crystal	space group	method	remark	energy of mixing from MnNi3Se4 and MnNi3Te4 in the P-43m structure [meV/atom]
MnNi3TeSe3	R3m	DFT (LDA)	doubtful: it includes the strain energy of another functional's geometry	0.642
rhombohedral MnNi3Te3Se	R3m	optB86b-vdW	doubtful: it includes the strain energy of another functional's geometry	-5.598